PBEsol run on B4PAsSb2 (Pmm2), pressure: 6 GPa finished: volume per atom = 14.4 Å^3/atom